Simulation summary

We ran DFT (r2SCAN) on an isolated sheet of VHfS2Se2 (remark: doubtful) and found that its work function is 6.0 eV.
We ran PET-OMat-S (machine-learned potential) on Sb substituting for Ir in Y2Ir2O7 in Fd-3m (1 in 8) and found that its substitution energy is -2.2 eV.